Calculated properties

When VRh [#10] is calculated with HSE06 (remark: without LO-TO splitting), the highest zone-center phonon frequency is 308 cm⁻¹.